{"formula": "ordered Ge0.5SiSn0.5C (11-20)", "sg": "P3m1, no. 156", "case": "thickness t = 3.5 Å", "xc": "GGA-PBEsol", "ionisation energy [eV]": 4.70}
{"formula": "NiAs-type MgTe", "sg": "P63/mmc", "case": "(10-10) surface, 18.3 Å film", "xc": "MS2", "ionisation energy [eV]": 5.89}
{"formula": "CsLaNF (11-20)", "sg": "R3m, no. 160", "case": "thickness t = 5.8 Å", "xc": "PBE0@PBE", "ionisation energy [eV]": 2.90}
{"formula": "ScAl3O6", "sg": "P-3m1", "case": "(10-10) surface, 5.4 Å film", "xc": "GGA-PBE", "ionisation energy [eV]": 6.44}
{"formula": "CdI2-type SnSe2", "case": "two-dimensional (2D) nanosheet, 3 ML", "xc": "r²SCAN", "ionisation energy [eV]": 6.22}
{"formula": "ordered Sn0.5Ge0.5S2", "sg": "P2/m, no. 10", "case": "two-dimensional (2D) nanosheet, 2 ML", "xc": "r²SCAN", "ionisation energy [eV]": 6.75}
{"formula": "ordered Hf0.5Zr0.5O2 (100)", "sg": "Pmmn, no. 59", "case": "thickness t = 5.4 Å", "xc": "GGA-PBE", "ionisation energy [eV]": 4.95}
{"formula": "LiSbO2", "sg": "P4mm", "case": "sheet, 1 layer", "xc": "r2SCAN+rVV10", "remark": "doubtful", "ionisation energy [eV]": 4.89}
{"formula": "Sn2SeTe", "sg": "P21/m", "case": "sheet, 2 layers", "xc": "r2SCAN+rVV10", "ionisation energy [eV]": 4.53}
{"formula": "ordered AlP0.25As0.25Sb0.5 (010)", "sg": "Cm, no. 8", "case": "thickness t = 10.4 Å", "xc": "GGA-PBEsol", "ionisation energy [eV]": 5.00}
{"formula": "TiO2", "case": "(100) surface slab, slab thickness of about 9 Å", "xc": "RPBE", "ionisation energy [eV]": 7.53}
{"formula": "CdSnO3 (001)", "sg": "C2/m, no. 12", "case": "thickness t = 7.0 Å", "xc": "GGA-PBEsol", "ionisation energy [eV]": 7.71}